Simulation summary

| formula | space group | case | functional | remark | result |
|---|---|---|---|---|---|
| P63/mmc MoTe2(0001) on R-3m Bi2Te2S(0001) | - | - | r²SCAN+rVV10 with HSE06 band edges | this method missed its lab check | electron barrier from Bi2Te2S into MoTe2 1.11 eV |
| tungstia (WO3) | P-42_1m, #113 | interstitial O (O(i)) | r²SCAN with HSE06 band edges | The perfect crystal gains by a distortion that a defect or a carrier set off in another calculation, so it is probably unstable at 0 K, and these numbers are for the undistorted form | trap level E_t − E_v (+2/+1) 1.22 eV; trap depth E_c − E_t (+2/+1) 1.25 eV; trap level E_t − E_v (+1/0) 1.42 eV; trap depth E_c − E_t (+1/0) 1.06 eV; trap level E_t − E_v (0/-2) 2.06 eV; trap depth E_c − E_t (0/-2) 0.42 eV |
| UAuSb2 | P4/nmm, #129 | 197Au Mössbauer effect | DFT (r2SCAN) | - | Mössbauer quadrupole splitting of gold -0.50 mm/s; electric field gradient V_zz at Au -4.65 ×10²¹ V/m²; asymmetry parameter η of the Au EFG tensor 0.26 |
| CaCuRhO4 | C2/c | - | r²SCAN+U | - | density of electronic states at ε_F 0.054 per eV per atom |
| CsIrPoO6 | Imma, #74 | - | DFT (r2SCAN) | - | magnitude of the Ir quadrupole coupling constant 136 MHz; highest Ir NQR frequency 73.7 MHz; asymmetry parameter η of the Po EFG tensor 0.30 |
| Pr5C2Br8 | P-1, #2 | - | r²SCAN+rVV10 shifted to the HSE06 gap | 4f levels left out | direct contribution to the absorption coefficient at 589 nm 15 per μm |
| FePd5Pt6 | Cmmm, #65 | - | r²SCAN + SOC | - | MAE/V 3.43 MJ/m³; magneto-crystalline anisotropy energy E_MCA 3.8 meV per magnetic atom; magnetic anisotropy field H_K 19 T |
| Na3MnPu2S6 | C2/m, #12 | - | hybrid DFT (HSE06) | - | calculated energy band gap 0.91 eV |
| VNiRuPt | Pmmm, #47 | - | r²SCAN + SOC | - | MAE/V 0.28 MJ/m³; magneto-crystalline anisotropy energy E_MCA 0.031 meV per magnetic atom |
| tritin tetraoxide (Sn3O4) | Pbam, #55 | - | r²SCAN + SOC | The undoped crystal's own electrons and holes change the coefficient by 10 μV/K or more up to 10¹⁸ per cm³ at 900 K, and the second set's often at heavier doping and lower temperature too. Those values hang on the gap, and on giving electrons and holes the same relaxation time. r2SCAN usually makes a gap too narrow. HSE06 gives these bands a gap of 1.77 eV | S_b (undoped, 600 K) -179 μV K⁻¹ |
| Y12Co6Pb | Im-3 | - | DFT (r2SCAN) | - | mean spins by Hirshfeld partitioning (Co) 0.81 μB |
| LaCo2Ni | R3m | - | r²SCAN + SOC | - | MAE/V -1.40 MJ/m³; magneto-crystalline anisotropy energy E_MCA -0.31 meV per magnetic atom |